DFT results

| formula | space group | case | method | remark | result |
|---|---|---|---|---|---|
| a-Si₃N₄ with 4.3 NH₂/nm² and 4.3 NH/nm² | - | reaction N-H* + HfCl4 → N-HfCl3* + HCl at a full inhibitor layer of acetic acid (bound by AcOH + NH2* → C2H3O2* + NH3; 4.3 per nm²), supercell area of 1.16 nm² | ωB97M-V//r2SCAN+rVV10 | not checked against measurements; its edge-sharing tetrahedra may be unusually reactive; one patch of a glass that a learned potential made; the slab has a lower form | saddle-point energy relative to the isolated reactants 0.31 eV; reaction barrier from the adsorbed state 2.26 eV; transition-state destabilization by the inhibitor (positive if raised), inhibited minus uninhibited surface at their respective best sites 1.63 eV; E(adsorbed products) − E(separated reactants) 0.16 eV; reaction energy to the fully separated products, referenced to the separated reactants 0.18 eV |
| zinc oxide (ZnO) | - | hafnium substituting for zinc, charge +2, atom: Zn with 4 O at 1.93 to 2.09 Å, 3.3 Å from the defect | r2SCAN meta-GGA | - | ground-state q_Bader(Zn) 1.27 e; defect-induced change in the Bader charge on zinc 0.00 e |
| clean (110) facet of W | - | reaction HfCl4 → HfCl3* + Cl* at a full inhibitor layer of isopropanol (bound by iPrOH → C3H7O* + ½ H2; 4.0 per nm²), 1.48 nm² surface unit cell, gas-phase pressure of 10 Pa | transition-state theory on optB88-vdW//r2SCAN+rVV10 | not checked against measurements; from a constrained structure, not a true saddle; the inhibitors move aside, over an unknown barrier; the product can fall back, so it assumes a further step that takes 1 s; the top may be a constrained point on the way into the layer; with estimated vibrations | common logarithm of the net per-site reaction rate in s⁻¹ at 150 °C, competition from other reactions ignored -8.0; common logarithm of the net per-site reaction rate in s⁻¹ at 250 °C, competition from other reactions ignored -7.7; common logarithm of the net per-site reaction rate in s⁻¹ at 350 °C, competition from other reactions ignored -8.7 |
| alpha-alumina | R3̄c, #167 | carbon–carbon complex (C(O)–C(Al)), charge -3, atom: Al with 6 O at 1.83 to 2.29 Å and 1 C at 2.06 Å, 2.1 Å from the defect | r2SCAN meta-GGA | - | ground-state q_Bader(Al) 2.50 e; defect-induced change in the Bader charge on aluminum -0.01 e |
| oxidation in water of the germanium–hydrogen bond of GeH(GeH₃)₂-H, a cluster representing germanium, by H₂SO₅ | - | microsolvated by 3 additional waters, 1 M etchant with its components preassociated, oxidation in a single step | PBE0-D3(BJ)/SMD//B3LYP-D4 | this method missed its lab check; B3LYP-D4 and ωB97M-V disagree, so the saddle may be misplaced; ωB97M-V's barriers for Ge and SiGe are far above those from measured etch rates | Gibbs energy of activation at 25 °C taken as the largest increase from the reactants or any preceding minimum 90.5 kJ mol⁻¹; log10 of the Eyring rate constant per bond (s⁻¹) at 25 °C and 1 M preassociated etchant -3.1 |
| the reaction cyclo[C(CH2CH3)(SiH3)CHCHCHCH]* → (EtCp)* + SiH3* on Ru/Si-terminated CsCl-type RuSi(110) | - | - | rev-vdW-DF2 | it probably has a faster way to split | C–Si distance in the transition state, breaking bond 2.87 Å; magnitude of the TS imaginary frequency with the slab atoms held fixed 164 1/cm; net Bader charge on the adsorbate in the activated complex 0.14 e; ΔE_ZPE‡ for the forward reaction -0.08 eV |
| the gas-phase reaction GaCl3(SMe2) → GaCl3 + Me2S | - | - | CCSD(T)//PBE0-D3(BJ) | - | bond dissociation enthalpy at 298 K 110.0 kJ mol⁻¹ |
| wurtzite GaN with Ca on 25% of the cation sites and Zr on 25% of the cation sites | - | stress-free, one quasi-random Ga24Ca12Zr12N48 cell, single domain | HSE06 hybrid DFT | not checked against measurements | e33 2.01 C/m²; e31 -0.49 C/m²; e15 -0.23 C/m²; e31,f -1.87 C/m² |
| InGaZnO₄ (amorphous) | - | O atom (bonded to 2 In and 2 Zn; 3.25 Å from the defect) at interstitial H (charge -1; as H on metal; nearest metals Ga at 1.6 Å, Zn at 1.7 Å, In at 2.9 Å, Zn at 3.0 Å and Zn at 3.5 Å) | r2SCAN meta-GGA | such values missed their lab check; a learned potential made the glass; usually not the lowest form at this charge; includes a lasting rearrangement of the glass; the sign means little, as η is near 1 | C_Q(¹⁷O) 1.73 MHz; asymmetry parameter of the nuclear quadrupole interaction 0.92 |
| reaction NH₃* + F* → NH₂* + HF* on the Ir(211) surface | - | - | rev-vdW-DF2 | this method missed its lab check; a lower minimum lies just before the saddle | activation barrier with respect to the separately adsorbed reactants 0.80 eV |
| amorphous In2O3 | - | O atom (bonded to 4 In; 3.78 Å from the defect) at interstitial H (charge +1; as a hydroxyl; nearest metals In at 2.6 Å, In at 2.6 Å, In at 2.6 Å, In at 3.1 Å and In at 3.5 Å) | r2SCAN meta-GGA | such values missed their lab check; a learned potential made the glass; the sign means little, as η is near 1 | C_Q(¹⁷O) 2.34 MHz; asymmetry parameter of the nuclear quadrupole interaction 0.95 |
| monoclinic HfO2 | P21/c | interstitial Au, charge +2, spin 1/2, about Ci symmetry, nucleus: Hf with 7 O at 2.02 to 2.26 Å and 1 Au at 2.61 Å, 2.61 Å from the atom with the most spin, mean of 2 alike | r2SCAN on HSE06 geometries | hardly checked against measurements for such a metal; this charge is never the stable one; the isotropic part lacks core polarization | isotropic hyperfine coupling constant of ¹⁷⁷Hf -7.84 MHz; b(¹⁷⁷Hf) in A∥ = a + 2b -0.48 MHz |
| lanthanum-doped wurtzite GaN (16.7% of cation sites) | - | ε = +3% (biaxial), (0001) film, Ga₄₀La₈N₄₈ SQS supercell, collective wurtzite-to-wurtzite inversion via the layered-hexagonal geometry | r2SCAN+rVV10 | - | anion switching displacement relative to the cations (mean) 1.160 Å; mean effective charge of an anion over its switching displacement -3.08 e |
| Ru(0001) with adsorbed RuCl(CO) | - | - | r2SCAN+rVV10//rev-vdW-DF2 | the same calculation in rev-vdW-DF2 missed its lab check | E_f [Ru(s)/CH₄(g)/H₂O(g)/HCl(g)/H₂(g) references] 0.39 eV |
| hexagonal wurtzite AlN with 2.08% anion-site P doping | - | unstrained single-domain Al₄₈PN₄₇ supercell | HSE06 hybrid DFT | the same calculation in r2SCAN+rVV10 missed its lab check | d33 piezoelectric coefficient 5.3 pm/V; d31 piezoelectric coefficient -2.2 pm/V; d15 piezoelectric coefficient -2.7 pm/V; substrate-clamped piezoelectric response d33,f along c 4.10 pm/V |
| Co(0001) with adsorbed CHCCHCHC | - | - | rev-vdW-DF2 | this method missed its lab check | formation energy referenced to gas-phase CH₄ and H₂ 5.23 eV |
| phosphosilicate glass (PSG) with P:Si = 1:8 (Si₃₂P₄O₇₄ model) | - | reaction P-O + HF → P-F + H-O of one molecule with one P-O bond, attack on the P of an PO4 unit at one 1.58 Å bond chosen for a low saddle point, leaving O shared by 2 P with a bridging angle of 132° | transition-state theory on r2SCAN+rVV10 | not checked against measurements; the glass is a bond-switching model; other bonds change too; may be several orders of magnitude too high; the highest of 3 saddles; the molecule is no longer intact at the start; the H passes by way of another atom; rough, as the saddle's unstable mode wasn't resolved; a higher saddle may lie on the way; no tunnelling or back reaction | log10 of the first-order rate constant in s⁻¹ at 25 °C for a molecule adjacent to the bond 1.5 |
| the gas-phase dissociative electron attachment e⁻ + AsOBr → AsO + Br⁻ | - | - | ωB97M-V//ωB97X-D3(BJ) | not checked against measurements | thermodynamic energy threshold E_thr at 0 K -0.47 eV |
| the gas-phase dissociative electron attachment e⁻ + MoO2Cl2(SMe2) → MoO2Cl2⁻ + Me2S | - | - | PBE0-D3(BJ)//ωB97X-D3(BJ) | not checked against measurements | thermodynamic energy threshold E_thr at 0 K -1.98 eV |
| reaction Mo(N(CH3)2)4* → Mo(N(CH3)2)3* + N(CH3)2* on Mo(110) precovered with 3.4 N(CH3)2 per nm² | - | A = 1.75 nm² | harmonic transition-state theory on RPBE//rev-vdW-DF2 | may be too fast, as any rise to the separated fragments isn't counted; the reactant is unbound in this method, so this means little | log10 kf(200 °C) in s⁻¹ 9.3; log10 kf(300 °C) in s⁻¹ 9.9; log10 kf(400 °C) in s⁻¹ 10.4 |
| one F atom replacing one O atom in amorphous In-Ga-Zn oxide (In:Ga:Zn atomic ratio 3:2:1) | - | O site with bonds of 1.88 Å to Ga, 1.98 Å to Zn, and 2.36 and 2.58 Å to In before substitution | r2SCAN meta-GGA | a learned potential made the glass; not checked against measurements; one site in one model | V_O filling energy per ½F₂ (charge 0 vacant, +1 occupied, εF at the CBM, negative if energy is released) -5.20 eV; V_O filling energy per ½F₂ (charge +2 vacant, +1 occupied, εF at the CBM, negative if energy is released) -4.86 eV |
| a 3-atom In cluster on graphene | - | lowest heaped or upright form | r2SCAN+rVV10 | - | minimum intra-cluster In-In bond length 2.90 Å; closest contact with a surface C atom 2.90 Å; qB(cluster) 0.44 e; net Hirshfeld spin moment of the cluster 1.4 μB; E_adh, frozen free-cluster reference (positive = bound) 0.42 eV |
| gaseous SiI | - | name: iodosilylidyne radical | binary-encounter-Bethe (BEB) theory on Hartree-Fock orbitals with an ωB97M-V threshold | not checked against measurements | total electron-impact ionization cross section at the peak 9.65 Å²; energy of the electron-impact ionisation cross-section maximum 50 eV |
| the gas-phase reaction Rh(MeCp)(C2H4)2 → Rh(C2H4)2 + MeCp | - | - | a collision-limit estimate on r2SCAN-D4//PBE0-D3(BJ) | not checked against measurements | upper bound on log10(k∞/s⁻¹) at 200 °C -15.6; upper bound on log10(k∞/s⁻¹) at 300 °C -9.3; upper bound on log10(k∞/s⁻¹) at 400 °C -4.9 |
| reactant complex of the gas-phase ligand exchange Cu(Me-amd) + SiH3N(CH3)2 → Cu(N(CH3)2) + SiH3N(C(CH3)(NCH3))(CH3) | - | singlet; Me-amd: N,N'-dimethylacetamidinate | PBE0-D3(BJ)//ωB97X-D3(BJ) | not checked against measurements | enthalpy change from the free reactants at 298 K -118.6 kJ mol⁻¹ |
| gas-phase ion-pair formation e⁻ + ZrCpF3 → ZrF3⁺ + Cp⁻ + e⁻ | - | - | PBE0-D3(BJ)//ωB97X-D3(BJ) | not checked against measurements | thermodynamic energy threshold E_thr at 0 K 10.27 eV |
| amorphous multicomponent oxide with In, Ga and Zn cations in a mole ratio of 2:1:2 | - | O atom (bonded to 1 Ga and 2 Zn; 4.00 Å from the defect) at an O vacancy (charge +2; the missing O was bonded to 3 In; nearest metals In at 2.2 Å, In at 2.9 Å, In at 3.0 Å, Zn at 3.1 Å and Ga at 3.6 Å) | r2SCAN meta-GGA | not checked against measurements; a learned potential made the glass; without the cell's charged background, about 0.2 eV higher per unit of positive charge; with the core hole its sign may differ | initial-state chemical shift of the O 1s binding energy from its mean in the defect-free film -0.02 eV; change in the atom's initial-state O 1s binding energy on introducing the defect -0.03 eV |
| chain-C6(ad) → CCCCC(ad) + C(ad) on the Al termination of RuAl(100) | - | chain-C6: a chain of bare carbon atoms | harmonic transition-state theory on r2SCAN+rVV10//rev-vdW-DF2 | the same calculation in rev-vdW-DF2 missed its lab check on barriers | log10 kf(200 °C) in s⁻¹ -6.7; log10 kf(300 °C) in s⁻¹ -3.4; log10 kf(400 °C) in s⁻¹ -1.1; log10 of the reverse rate constant in s⁻¹ at 300 °C, per site at unit coverages 2.8 |
| polar orthorhombic (Pca21) ZrO2 with Sb on 12.5% of the cation sites and compensating vacancies on 3.12% of the O sites | - | stress-free, one quasi-random Zr28Sb4O62 cell, uniform polarization reversal through the tetragonal structure | r2SCAN meta-GGA | not checked against measurements; probably an upper bound | activation barrier for ferroelectric switching 34.6 meV per formula unit |
| the gas-phase reaction Hf(OMe)4 + HF → HfF(OMe)3 + MeOH | - | - | CCSD(T)//PBE0-D3(BJ) | not checked against measurements | ΔrH(298 K) -44.3 kJ mol⁻¹ |
| stack of α-In2Se3-type In2S3 (fourfold side down), α-In2Se3-type In2S3 (fourfold side down) and α-In2Se3-type In2S3 (fourfold side up) (bottom to top) in AbBcA BaAcB AcBbA stacking | - | stacking listed bottom to top, anions in uppercase | DFT-LDA | not checked against measurements; rough, as the gap is nearly or fully closed; the LDA lacks long-range dispersion | interlayer binding energy Eb per interface 10.30 meV Å⁻² |
| pair of neutral Na and Cs atoms in vacuum | - | collision: head-on, energy: CM frame, electronic state: lowest found | scalar-relativistic CCSD(T) | not checked against measurements; the basis may hold a barely bound electron too tightly | closest-approach distance at 3000 eV 0.3513 Å |